With PBEsol, we obtain for a (11-20) film of SrLaZn2Si2 (about 8 Å thick (on the ordered crystal's own axes), with Ce for the outermost La) a density of states within about 0.2 eV of the Fermi level of 1.044 states/eV per atom, a spin polarisation near the Fermi level of 46.74 % and a largest spin moment on one atom of 0.755 μB.

With r2SCAN+SOC, we obtain for the (010) face of Sr$_{2}$AgAl intermetallic (P2$_{1}$/m) (d$_{slab}$ = 4.7 Å) a work function of 2.69 eV.

Calculations on a neutral Pt-on-Sn antisite (PtSn) in Pt$_{2}$GeSn (Pmmn) (32-atom simulation cell, with respect to the elemental phases) with HSE06 (remark: doubtful: it includes the strain energy of another functional's geometry) yield a defect formation energy of 1.53 eV.

Calculations on Se substituting for Bi in Y4Sb3Bi (Pm-3m) (1 in 4) with PBEsol (remark: doubtful) yield a substitution energy of -2.00 eV.

With r2SCAN+D3(BJ)-ATM, we obtain for the zirconium vanadium indium carbide Zr$_{3}$VIn$_{2}$C$_{2}$ (P3m1) a density of states within about 0.2 eV of the Fermi level of 0.377 states/eV per atom.

Calculations on a neutral La vacancy (site 1 of 3) in La3Ti4O12 (Amm2) (38-atom cell, from the pure elements) with HSE06 (remark: doubtful: it includes the strain energy of another functional's geometry) yield a defect formation energy of 7.36 eV.

Calculations on an Al-on-Ga substitution (AlGa) in In$_{2}$GaAs$_{2}$Sb (P$\bar{3}$m1) (1-in-4 replacement) with r2SCAN+rVV10 yield a density of states within about 0.4 eV of the Fermi level of 0.427 states/eV per atom.

Calculations on a neutral Hf-on-Ga antisite (HfGa) in Hf$_{4}$InGa intermetallic (P4/mcc) (24-atom simulation cell, with respect to the elemental phases) with SevenNet-l3i5 (machine-learned potential) yield a defect formation energy of 2.31 eV.

With r2SCAN, we obtain for the (101) surface of Nb5S4 (I4/m) (12.5 Å film) a density of states within about 0.2 eV of the Fermi level of 0.540 states/eV per atom.

Calculations on a neutral interstitial H atom (H$_{i}$) in gallium aluminum antimonide GaAl$_{5}$Sb$_{6}$ (R3) (supercell of 48 atoms) with HSE06 (remark: doubtful: the k-mesh, or the interpolation on it, may be too coarse) yield a calculated widest gap near the Fermi level of 1.188 eV.

With PBEsol, we obtain for a neutral H interstitial (H$_{i}$) in rubidium sodium aluminum hydride Rb$_{2}$NaAlH$_{6}$ (Fm$\bar{3}$m) (40-atom simulation cell, with respect to the elemental phases) a defect formation energy of 1.81 eV.

Calculations on the (010) face of mercury zinc sulfide HgZnS$_{2}$ (Pna2$_{1}$) (d$_{slab}$ = 11.9 Å) with r2SCAN yield a calculated smallest direct gap of 1.712 eV.

With MACE-MPA-0 (machine-learned potential), we obtain for a neutral O vacancy (site 1 of 3) in SrGa2O4 (Ama2) (42-atom cell, from the pure elements) a defect formation energy of 4.23 eV.

Calculations on Cu2GaAl3 (P-4m2) with LDA (remark: doubtful) yield a density of states within about 0.4 eV of the Fermi level of 0.310 states/eV per atom.

With r2SCAN, we obtain for the (10-11) surface of Ni2AgSn4 (R-3m) (10.9 Å film) a density of states within about 0.2 eV of the Fermi level of 0.396 states/eV per atom.

With PET-MAD-S 1.6 (machine-learned potential), we obtain for Y3Pd2Al7 (R-3m) an elastic constant C44 of 63.81 GPa and a Poisson's ratio (Hill average) of 0.212.

With MS-PBEl, we obtain for ordered In0.125Ga0.125Al0.75P0.5As0.5 (#44) a mean electron mass of 0.33 m_e.

With PET-OMat-S (machine-learned potential), we obtain for a neutral Pd vacancy (next to 4 Ni and 8 Pd) in Pd3Ni (P4/mmm) (32-atom cell, Pd-rich) a defect formation energy of 1.41 eV.

With TASK, we obtain for ordered Rb0.5K0.5SbS2 (#5) a hole mass (harmonic mean over directions) of 1.435 m_e.

With PBEsol, we obtain for a neutral Ba vacancy (VBa) (18-fold site) in Ba$_{3}$Au$_{9}$Sn$_{2}$ intermetallic (C2/m) (supercell of 28 atoms) a density of states within about 0.4 eV of the Fermi level of 0.384 states/eV per atom.

With HSE06, we obtain for BaGeP$_{2}$ (I$\bar{4}$2d) a calculated widest gap near the Fermi level of 1.183 eV and a calculated gap between filled and empty levels of 1.183 eV.

With MACE-MPA-0 (machine-learned potential), we obtain for a neutral O vacancy (VO) in cadmium gallate (P$\bar{4}$2m) (28-atom simulation cell, with respect to the elemental phases) a defect formation energy of 4.14 eV.

Calculations on sodium copper trifluoride(100) surface (Pnma) (d$_{slab}$ = 11.1 Å) with TASK yield a calculated band gap of 0.96 eV.

With LDA, we obtain for Ni6In2C (Fm-3m) a calculated band gap of 0.00 eV.

With r2SCAN, we obtain for an As-on-Te substitution (AsTe) in AgGaSeTe (I2$_{1}$2$_{1}$2$_{1}$) (1-in-8 replacement) a substitution energy of 1.07 eV.

With PBEsol, we obtain for a Cs-on-Rb substitution (CsRb) (12-fold site) in Rb$_{3}$ErP$_{2}$O$_{8}$ (P$\bar{3}$m1) (16.7% Cs-doped) a lattice constant a of 5.705 Å, a lattice constant c of 8.011 Å, a mean distance from the doped site to its 12 nearest neighbours of 3.345 Å and a change in volume per atom of 0.996 %.

Calculations on a Pb-on-Sn substitution (PbSn) in magnesium thallium tin telluride MgTl$_{2}$SnTe$_{4}$ (I$\bar{4}$2m) (1-in-4 replacement) with DD-r2SCANH yield a calculated widest gap near the Fermi level of 0.894 eV and a calculated gap between filled and empty levels of 0.894 eV.

Calculations on the (110) face of Sr$_{2}$Ag intermetallic (C2/m) (d$_{slab}$ = 12.0 Å) with PET-OMAD-S (machine-learned potential) yield a surface energy of 0.47 J/m2.

With r2SCAN+D3(BJ), we obtain for GeSi$_{7}$C$_{7}$Sn (P3m1) a density of states within about 0.4 eV of the Fermi level of 0.121 states/eV per atom.

Calculations on the (10$\bar{1}$0) face of scandium gallium oxide Sc$_{3}$GaO (P6$_{3}$/mmc) (d$_{slab}$ = 10.5 Å) with HSEsol yield a calculated band gap of 0.00 eV.

With r2SCAN, we obtain for MgPt$_{5}$Ag$_{2}$ intermetallic (I4/mmm) a density of states within about 0.2 eV of the Fermi level of 0.728 states/eV per atom.

Calculations on the (11$\bar{2}$0) face of molybdenum chromium ruthenium nitride Mo$_{2}$CrRuN$_{4}$ (P3m1) (d$_{slab}$ = 7.0 Å) with r2SCAN yield a density of states within about 0.2 eV of the Fermi level of 0.566 states/eV per atom.